1. FeKSSe [#9]: r2SCAN (remark: not the ground state) D(E) averaged from about 0.2 eV below to about 0.2 eV above E_F 0.319 states/eV per atom, spin polarisation of the electronic states near the Fermi level 99.97 %, largest local magnetic moment (spin contribution) 2.681 μ_B
2. VW₂ [#69], +0.8% biaxial strain parallel to (001): r2SCAN D(E) averaged from about 0.2 eV below to about 0.2 eV above E_F 0.538 states/eV per atom, mean Fermi speed 6.246 10⁵ m/s
3. CdSeSnTe [#160]: rVV10 D(E) averaged from about 0.2 eV below to about 0.2 eV above E_F 0.147 states/eV per atom, mean Fermi speed 4.691 10⁵ m/s
4. Hf4Ru2BN [P-3m1]: r2SCAN D(E) averaged from about 0.2 eV below to about 0.2 eV above E_F 0.693 states/eV per atom
5. Co₂GeNi₂Pb [#156]: LDA D(E) averaged from about 0.2 eV below to about 0.2 eV above E_F 0.926 states/eV per atom
6. NbO₆Sr₂Ti [#123]: RPBE D(E) averaged from about 0.2 eV below to about 0.2 eV above E_F 0.209 states/eV per atom
7. AlNdSi [#109], +1.5% biaxial strain parallel to (001): PBE D(E) averaged from about 0.2 eV below to about 0.2 eV above E_F 1.350 states/eV per atom, spin polarisation of the electronic states near the Fermi level 75.95 %, largest local magnetic moment (spin contribution) 3.065 μ_B, total energy per atom referenced to zero strain 3.626 meV atom⁻¹, average in-plane stress (tensile positive) 1.867 GPa
8. Ga₄Se₃Te₃ [#10]: PBE D(E) averaged from about 0.2 eV below to about 0.2 eV above E_F 0.309 states/eV per atom